Calculated properties

| compound | space group | system | functional | result |
|---|---|---|---|---|
| C2H6Cl5TaTe | No. 36 | at a pressure of 1 GPa | rVV10 | lowest optical phonon at the zone centre (negative if imaginary) 16.53 cm⁻¹ |
| LiCdInSe3 | No. 8 | +2% equibiaxial strain in (010) | GGA-PBEsol | theoretical smallest direct gap 0.948 eV |